reaction Rh(acac)(CO)$_2$* → Rh(CH$_3$C(O)CHC(CH$_2$)O)(CO)$_2$* + H* on Rh(111) precovered with 5.1 C$_2$H$_5$ per nm², 1.57 nm² cell, acac: acetylacetonate | harmonic transition-state theory on rev-vdW-DF2 (remark: this method missed its lab check on clean surfaces' barriers; the barrier may be too high, as the path starts above the reactants' lowest state; may be too fast, as any rise to the separated fragments isn't counted) | log10 k$_{fwd}$ (s⁻¹) at 200 °C -10.0 | log10 k$_{fwd}$ (s⁻¹) at 300 °C -6.1 | log10 k$_{fwd}$ (s⁻¹) at 400 °C -3.4 | log10 of the probability of reaction per impinging gas molecule at 300 °C, provided the layer does not block it -11.7
initially clean GaAs(110) after adsorption of 8.9 O atoms per nm², cell area 1.35 nm² | r2SCAN+rVV10 (remark: a rebuilt layer, which a real surface needn't reach) | average Bader charge, before surface modification, on surface Ga atoms that receive 1 added O 0.72 e | post-modification mean Bader charge of surface Ga bound to 1 added O 1.05 e | avg. Ga-As back bond length, surface before modification, intact bonds, surface Ga with 1 added O 2.454 angstrom | mean bond distance from surface Ga carrying 1 added O to its back-bonded As neighbours, intact bonds, after modification 2.452 angstrom
initially clean Ru(0001) with 5.3 Cl atoms added per nm², recoil ejection of RuCl from the surface, kick along the outward normal to the group fragment of 1 Ru and 1 Cl as a whole with ligands that it shared with its neighbours, which has 9 Ru-Ru and 2 Cl-Ru bonds to the surface and whose Ru lies 1.96 Å below the highest atom, 0.76 nm² cell at 0 K, one trajectory after a recoil of 9.321 eV | r2SCAN molecular dynamics | change in potential energy ΔU at t = 153.76 fs 7.42 eV | change in potential energy ΔU at t = 198.42 fs 7.90 eV | change in potential energy ΔU at t = 256.47 fs 8.05 eV
baddeleyite-type hafnium oxide, nitrogen–niobium complex (N$_{\mathrm{i}}$–Nb$_{\mathrm{Hf}}$), charge 0, on the O site with 3 Hf at 2.04 to 2.14 Å, atom: O with 1 N at 1.47 Å, 1 Nb at 2.01 Å and 2 Hf at 2.18 to 2.68 Å, part of the defect | HSE06 ΔSCF on r2SCAN geometries (remark: such values missed their lab check) | O 1s BE shift referenced to the mean over O sites in the pristine host 1.47 eV
H_i in the interfacial region of SiO$_2$ on Si(001), 0.5 Å deep in the Si from interface 1, bonds to 2 Si at charge +1 vs. 1 Si at charge -1 | HISS (remark: one site in one model; shallow levels aren't counted; its depth differs with its charge) | stable defect charge at E$_F$ − E$_V$ = 0, with E$_V$ that of Si 1 e | q at E$_F$ = E$_{CBM}$ of Si -1 e
GaSb (gallium antimonide) [No. 216], O interstitial at the Ga-core 30° Shockley partial dislocation, Burgers vector 1/6⟨112⟩, line along ⟨110⟩, glide plane (111), core structure: glide set, with its core atoms paired along the line, one defect per 17.3 Å of line | r2SCAN meta-GGA | O nearest-neighbour distance at the dislocation core (q = 0) 1.79 angstrom | q_Löwdin(O) at the dislocation core, defect charge q = 0 -0.78 e | core-centre distance of the minimum-energy site, charge 0 0.2 angstrom | percentage excess in Voronoi volume, in the pristine core, at its preferred site in charge state 0 1.8 %
cubic scandium oxide, nitrogen–fluorine complex (N$_{\mathrm{O}}$–F$_{\mathrm{O}}$), charge 0, C1 symmetry, local vibrational mode: the only one, mainly a stretch of Sc-N | RPBE at r2SCAN's lattice (remark: its lab check passed, but had no case like this; may lie within the host's longitudinal optical band) | vibrational frequency in the harmonic approximation 728 cm⁻¹
the reaction WOCl4* + Si* → WOCl3* + SiCl* on Si-terminated tetragonal WSi2(112) precovered with 12.1 O per nm², 1.24 nm² cell | RPBE//rev-vdW-DF2 (remark: this method puts whole depositions too far uphill; the surface itself rearranges; it may split as it lands; the layer rearranges into a higher form than its reference, and a lower one may exist; an adsorbed state may be short-lived; may include a further rebuilding of the surface) | reaction energy relative to isolated adsorbed species, without coadsorbate interactions 1.53 eV
atomic Cl adsorbed on Si-terminated TaSi2(10-12) precovered with 15.7 F per nm², 1.53 nm² cell | rev-vdW-DF2 (remark: the surface itself rearranges; the layer rearranges into a lower form than its reference; the search may have missed a lower arrangement of the layer; may include a further rebuilding of the surface) | q$_{ads}$ (Bader) -0.68 e | adsorbate-induced work function change 0.04 eV | largest harmonic frequency of the adsorbed species 329 cm⁻¹
amorphous GeSe2, reaction Se-Se + H2S → Se-SH + H-Se of one molecule with one Se-Se bond, at one 2.36 Å bond picked as typical, with the attacked Se bonded to 1 Se and 1 Ge, and the leaving Se to 1 Ge and 1 Se at an angle of 98° to the bond | transition-state theory on r2SCAN+rVV10 (remark: not checked against measurements; a learned potential made the glass; other bonds change too; the highest of 2 saddles; no tunnelling or back reaction) | log10 of the pre-exponential factor in s⁻¹ at 900 °C, including the zero-point contribution 12.0
HfZrO$_4$ (HZO) [No. 7], vacancy–scandium complex (V$_{\mathrm{O}}$–Sc$_{\mathrm{Hf}}$), polar orthorhombic phase, Hf and Zr in alternate (001) planes, charge 0, spin 1/2, on the O site with 2 Hf and 1 Zr at a mean 2.11 Å, about C1 symmetry, nucleus: Sc with 6 O at 2.11 to 2.29 Å, part of the defect, 3.91 Å from the atom with the most spin | PBEsol on HSE06 geometries (remark: transition-metal guests' couplings missed their lab check) | Fermi contact hyperfine coupling of ⁴⁵Sc 88.1 MHz | anisotropic hyperfine constant b of ⁴⁵Sc (A∥ = a + 2b) 12.3 MHz
Zn-doped layered hexagonal BeO (41.7% of cation sites, layers held flat), stress-free, Be$_{28}$Zn$_{20}$O$_{48}$ SQS supercell, one configuration | HSE06 on r2SCAN+rVV10 geometries (remark: not checked against measurements) | ΔE relative to wurtzite 235.8 meV per formula unit
hexafluoroacetylacetone (enol) adsorbed on Si(111), with one Cl on each top Si atom, non-dissociative adsorption, θ = 0.87 nm⁻² | r2SCAN+rVV10 | energy cost of deforming the surface to its adsorbed geometry 0.00 eV | adsorbate deformation energy 0.01 eV | interaction energy of the strained adsorbate and surface in the distortion/interaction analysis -0.43 eV | E$_c$^nl contribution to E$_{ads}$ -0.32 eV
Ti substituting for Ni at the Σ5 (210)[001] symmetric tilt grain boundary in CsCl-type NiAl, 5.45 solute atoms per nm² | r2SCAN + Landauer transport (remark: this method missed its lab check on pure metals' clean boundaries; the solute changed the boundary's structure; may not be converged) | solute contribution to the specific grain boundary resistance 0.236 fΩ m² | resistance–area product (RA) 1.05 fΩ m² | mean reflection coefficient for electrons 51.7 % | area-normalized Landauer conductance 0.4909 ×10¹⁵ S/m²
InGaZnO4 [P2/m], Co on Ga's site, Ga and Zn ordered in rows, charge -1, spin 3/2, about Cs symmetry, nucleus: Zn with 4 O at 1.94 to 2.01 Å, 3.31 Å from the atom with the most spin, mean of 2 alike | PBEsol on HSE06 geometries (remark: the isotropic part lacks core polarization) | isotropic hyperfine coupling constant of ⁶⁷Zn 1.63 MHz | ⁶⁷Zn anisotropic hyperfine constant b (A∥ = a + 2b) 0.22 MHz
θ-alumina [No. 12], vacancy–scandium complex (V$_{\mathrm{Al}}$–Sc$_{\mathrm{Al}}$), lowest-energy state along the hop path | HSE06 hybrid DFT (remark: a rival form or path lies close; not checked against measurements) | lowest principal value of the force dipole tensor at defect charge q = -3, Fermi level at the top of the valence band (positive when it dilates the crystal) -8.8 eV | P$_2$ (principal elastic dipole components ordered P$_1$ ≤ P$_2$ ≤ P$_3$, positive = expansive), q = -3, E$_F$ = E$_{VBM}$ 10.7 eV | P$_{max}$(q = -3, E$_F$ = E$_{VBM}$), largest eigenvalue of the elastic dipole tensor (positive = expansion) 19.5 eV
anatase TiO$_2$(001) hydroxylated to 4.7 terminal OH groups/nm², Si atom (bonded to 3 H and N; one of 2 alike) of intact adsorbed trisilylamine, at a coverage of 0.78/nm² | PBEsol ΔSCF on r2SCAN+rVV10 geometries (remark: its lab check passed, but had no case like this; the real surface's full reconstruction is left out) | Si 2p3/2 core ionization energy (relative to the vacuum level of the surface with no adsorbate, calibrated using one experimental peak) 106.34 eV
Mg,Ta-codoped polar orthorhombic HfO$_2$ (Pca2₁) with 6.25% Mg and 12.5% Ta on the cation sites, zero stress, single Hf$_{26}$Ta$_4$Mg$_2$O$_{64}$ SQS, homogeneous polarization switching via the tetragonal phase | r2SCAN meta-GGA (remark: the same calculation in r2SCAN+rVV10 missed its lab check; the tetragonal structure is distorted; real films switch at far lower fields) | theoretical intrinsic coercivity from the steepest slope of the polarization-reversal path, forward 13.2 MV/cm | intrinsic coercive field for backward switching, from the steepest slope of the energy path 14.8 MV/cm
unpassivated tetragonal W$_2$N(001) slab with the β-Mo$_2$N structure, ordered monolayer of the thiol C12H26S (R-SH → RS* + ½ H2, R = dodecyl), coverage 5.46 molecules nm⁻², 1 per surface cell | rev-vdW-DF2 (remark: not checked against measurements; the uncoated surface has a lower, rebuilt form) | per-molecule reaction energy ΔE$_r$ (from the uncoated surface and gaseous reactant, ΔE$_r$ < 0 favorable) -3.17 eV | ΔE$_{rxn}$ per unit area (vs uncoated surface + gas, negative if exothermic) -17.3 eV/nm²
Cu(hfac)(cod) adsorbed on Al-terminated θ-CuAl2(001) precovered with 1.6 CH3CH(CH2)CH3 per nm², 1.83 nm² cell, cod: 1,5-cyclooctadiene, hfac: hexafluoroacetylacetonate | RPBE//rev-vdW-DF2 (remark: the same calculation in rev-vdW-DF2 missed its lab check on clean surfaces; the surface itself rearranges; an adsorbed state may be short-lived; it may split as it lands; the layer has a lower arrangement that the search missed) | E$_{ad}$ (negative = bound) -0.29 eV
bare ($\bar{1}$11) surface of monoclinic ZrO$_2$, Si atom (bonded to 4 O, and to O of the surface) of intact adsorbed Si(OEt)4, at a coverage of 0.75/nm² | HSE06 ΔSCF on r2SCAN+rVV10 geometries (remark: not checked against measurements) | core-level Si 2p3/2 binding-energy shift (relative to Si bonded to 4 O in gaseous Si(OEt)4) 0.56 eV
alpha-quartz GeO2 [P3121], N on O's site next to interstitial H, charge 0, C1 symmetry, local vibrational mode: the 2nd highest of 3, a bend or wag of H across its bond to N | r2SCAN meta-GGA | mode kinetic energy fraction on the defect H 0.84 | mode kinetic energy fraction on the defect N 0.15 | vibration angle of the defect's H atom with respect to the c-axis 54 °
gas-phase ligand exchange GeH4 + Al(N(CH3)2)3 → GeH3N(CH3)2 + AlH(N(CH3)2)2 | ωB97M-V//ωB97X-D3(BJ) (remark: not checked against measurements; the saddle lies below the separated products) | singlet TS enthalpy relative to isolated reactants (T = 298 K) 51.3 kJ mol⁻¹
amorphous In-Zn-O with In:Zn = 1:3, metal with a share of the trapped electrons at an O vacancy (charge 0) | HSE06 ΔSCF on r2SCAN geometries (remark: not checked against measurements; a learned potential made the glass; some sites may ionize in a larger cell; some sites aren't minima in HSE06; some sites include a lasting rearrangement of the glass) | average Zn 2p chemical shift at 16 zinc sites from the mean zinc binding energy in the defect-free film 0.05 eV | lowest Zn 2p chemical shift from the mean zinc binding energy in the defect-free film (16 sites where the atom is zinc) -0.32 eV | shift in Zn 2p core-electron binding energy (ΔCEBE) from the Zn average of the film without defects, maximum of 16 zinc sites 0.54 eV | dispersion (1 s.d.) of zinc 2p core-level shifts among the 16 such sites occupied by zinc 0.25 eV